When rhombohedral Ir2Nb3V3 in R32 is calculated with RPA@r2SCAN, the E_mix (ref. Nb3Ir and V3Ir, both Pm-3n) is 30.10 meV atom⁻¹.